DFT results

We ran r2SCAN+rVV10 with HSE06 band edges on cubic Th(111)/monoclinic Ga₂S₃(010) (remark: this method failed a lab check: a barrier's change between two metals on one substrate) and found that its φ_Bn is 1.00 eV and its φ_Bp is 1.97 eV.

We ran r2SCAN+rVV10 with HSE06 band edges on cubic ZrN(100)/tetragonal BaTe₂(112) (remark: this method failed a lab check: a barrier's change between two metals on one substrate) and found that its φ_Bn is 0.336 eV and its φ_Bp is 0.744 eV.

We ran r2SCAN with hybrid band edges on amorphous Nb2O5 on 4H-SiC (remark: a learned potential made the glass; this method failed a lab check: barrier for electrons) and found that its conduction band offset (insulator relative to the semiconductor) is -0.182 eV.

When trigonal Sc₂C(011̄1)/orthorhombic ZnCl₂(010) is calculated with r2SCAN+rVV10 with HSE06 band edges (remark: this method failed a lab check: a barrier's change between two metals on one substrate), the φ_Bn is 1.09 eV and the φ_Bp is 4.48 eV.

We ran r2SCAN+rVV10 with HSE06 band edges on cubic HoAs(100)/tetragonal AlInP₂(001) [zincblende (100)] (remark: this method failed a lab check: a barrier's change between two metals on one substrate; 4f levels left out) and found that its φ_Bn is 1.52 eV and its φ_Bp is 0.664 eV.

When an Yb₃Si₅ contact on InAlP₂(110) is calculated with r2SCAN with HSE06 band edges (remark: this method failed a lab check: a barrier's change between two contacts on one III–V crystal; this method failed a lab check: a barrier's change between two nitrides or other such compounds on Si or Ge), the φ_Bn is 0.981 eV and the φ_Bp is 1.25 eV.

When monoclinic MoO₂(100)/tetragonal CdZnTe₂(100) [zincblende (110)] is calculated with r2SCAN+rVV10 with HSE06 band edges (remark: this method failed a lab check: a barrier's change between two metals on one substrate), the φ_Bn is 0.508 eV and the φ_Bp is 1.02 eV.

We ran r2SCAN+rVV10 with HSE06 band edges on cubic Ti₃AlC(100)/orthorhombic SrCaSi(001) (remark: this method failed a lab check: a barrier's change between two metals on one substrate) and found that its φ_Bn is 0.368 eV and its φ_Bp is 0.474 eV.

When tetragonal VNi₃(101)/cubic InAs(110) is calculated with r2SCAN+rVV10 with HSE06 band edges (remark: this method failed a lab check: a barrier's change between two metals on one substrate), the φ_Bn is -0.563 eV and the φ_Bp is 0.854 eV.

We ran r2SCAN+rVV10 with HSE06 band edges on Fm-3m Cu(111) on P-3c1 Mg4Ta2O9(0001) (remark: this method failed a lab check: a barrier's change between two metals on one substrate) and found that its φ_Bn is 2.92 eV and its φ_Bp is 2.97 eV.

When a TiN contact on ZnSe(110) is calculated with r2SCAN with HSE06 band edges (remark: this method failed a lab check: a barrier's change between two contacts on one III–V crystal; this method failed a lab check: a barrier's change between two nitrides or other such compounds on Si or Ge), the φ_Bn is 1.12 eV and the φ_Bp is 1.17 eV.

We ran r2SCAN+rVV10 with HSE06 band edges on cubic LaSb(100)/tetragonal MgGeP₂(110) (remark: this method failed a lab check: a barrier's change between two metals on one substrate) and found that its φ_Bn is 0.688 eV and its φ_Bp is 1.40 eV.

When cubic TiN(100)/tetragonal ThOTe(001) is calculated with r2SCAN+rVV10 with HSE06 band edges (remark: this method failed a lab check: a barrier's change between two metals on one substrate), the φ_Bn is -0.395 eV and the φ_Bp is 0.937 eV.

We ran r2SCAN+rVV10 with HSE06 band edges on Fm-3m Ir(100) on F-43m GaAs(100), fit 4 (remark: this method failed a lab check: a barrier's change between two metals on one substrate) and found that its φ_Bn is 1.11 eV and its φ_Bp is 0.195 eV. Experimentally, Ir on GaAs has a Schottky barrier for electrons of 0.9 eV (film, 1e+16 carriers per cm³, MOCVD-grown GaAs, metal deposited in UHV, I-V).

We ran r2SCAN+rVV10 with HSE06 band edges on orthorhombic FeB(110)/orthorhombic Bi₂O₂S(011) (remark: this method failed a lab check: a barrier's change between two metals on one substrate) and found that its φ_Bn is -0.411 eV and its φ_Bp is 1.75 eV.

When Fm-3m Ir2P(100) on R-3m Ba3V2O8(01-12), fit 2 is calculated with r2SCAN+rVV10 with HSE06 band edges (remark: this method failed a lab check: a barrier's change between two metals on one substrate), the φ_Bn is 1.85 eV and the φ_Bp is 3.49 eV.

We ran r2SCAN+rVV10 with HSE06 band edges on trigonal PtTe₂(0001)/hexagonal SrAs(101̄0) (remark: this method failed a lab check: a barrier's change between two metals on one substrate) and found that its φ_Bn is 0.0723 eV and its φ_Bp is 0.499 eV.

We ran r2SCAN+rVV10 with HSE06 band edges on the Hf-terminated SrHfO₃(010) (orthorhombic perovskite structure)–Ta(110) interface and found that its φ_Bn is 1.89 eV.

We ran r2SCAN with HSE06 band edges on a Pb contact on InAs(001) (remark: this method failed a lab check: a barrier's change between two contacts on one III–V crystal; this method failed a lab check: a barrier's change between two nitrides or other such compounds on Si or Ge) and found that its φ_Bn is -0.166 eV and its φ_Bp is 0.415 eV.

We ran r2SCAN with HSE06 band edges on a Ni contact on BeTe(110) (remark: this method failed a lab check: a barrier's change between two contacts on one III–V crystal; this method failed a lab check: a barrier's change between two nitrides or other such compounds on Si or Ge) and found that its φ_Bn is 1.37 eV and its φ_Bp is 1.04 eV.

We ran r2SCAN+rVV10 with HSE06 band edges on Ni(001) on Ga2O3(0001) (corundum structure) and found that its φ_Bn is 1.38 eV. When Ni on Ga2O3 is measured, the Schottky barrier for electrons is 1.13 eV (film, XPS).

When hexagonal NbSe₂(0001)/rhombohedral LaCuO₂(112̄0) is calculated with r2SCAN+rVV10 with HSE06 band edges (remark: this method failed a lab check: a barrier's change between two metals on one substrate), the φ_Bn is 2.98 eV and the φ_Bp is 0.841 eV.

We ran r2SCAN+rVV10 with HSE06 band edges on cubic TbAs(100)/tetragonal Ba₃In₂O₆(001) (remark: this method failed a lab check: a barrier's change between two metals on one substrate; 4f levels left out) and found that its φ_Bn is -0.277 eV and its φ_Bp is 2.39 eV.

When 1L-WSi₂N₄ contacted by Pt(111) is calculated with r2SCAN+rVV10 with HSE06 band edges (remark: this method failed a lab check: a barrier's change between two contacts, against spectra), the φ_Bn is 2.01 eV and the φ_Bp is 0.681 eV.

When P63/mcm Ti5Si3(10-10) on Pbcn MgNb2O6(110) is calculated with r2SCAN+rVV10 with HSE06 band edges (remark: this method failed a lab check: a barrier's change between two metals on one substrate), the φ_Bn is 0.549 eV and the φ_Bp is 4.63 eV.

When cubic SrTl(100)/orthorhombic PtO₂(110) is calculated with r2SCAN+rVV10 with HSE06 band edges (remark: this method failed a lab check: a barrier's change between two metals on one substrate), the φ_Bn is 0.979 eV and the φ_Bp is 1.13 eV.

When Au on Ge(110) is calculated with r2SCAN with HSE06 band edges, the φ_Bn is 0.599 eV and the φ_Bp is 0.0537 eV. When Au on Ge is measured, the Schottky barrier for electrons is 0.59 eV (300 K, typical value, clean interface, zero field) and the Schottky barrier for holes is 0.07 eV.

When orthorhombic HfSi(001)/orthorhombic P₂O₅(100) is calculated with r2SCAN+rVV10 with HSE06 band edges (remark: this method failed a lab check: a barrier's change between two metals on one substrate), the φ_Bn is 0.686 eV and the φ_Bp is 6.92 eV.

When trigonal Ta₂C(0001)/cubic YPtSb(110) is calculated with r2SCAN+rVV10 with HSE06 band edges (remark: this method failed a lab check: a barrier's change between two metals on one substrate), the φ_Bn is 0.593 eV and the φ_Bp is 0.0490 eV.

When hexagonal Pm(0001)/rhombohedral KYS₂(101̄4) is calculated with r2SCAN+rVV10 with HSE06 band edges (remark: this method failed a lab check: a barrier's change between two metals on one substrate; 4f levels left out), the φ_Bn is 0.337 eV and the φ_Bp is 2.92 eV.

We ran r2SCAN+rVV10 with HSE06 band edges on Fm-3m Al(110) on Pnma BiCuS2(100), fit 3 (remark: this method failed a lab check: a barrier's change between two metals on one substrate) and found that its φ_Bn is 0.444 eV and its φ_Bp is 0.758 eV.

We ran r2SCAN+rVV10 with HSE06 band edges on Fm-3m Pb(111) on P63/mmc CaIn2P2(0001) (remark: this method failed a lab check: a barrier's change between two metals on one substrate) and found that its φ_Bn is 1.24 eV and its φ_Bp is -0.0962 eV.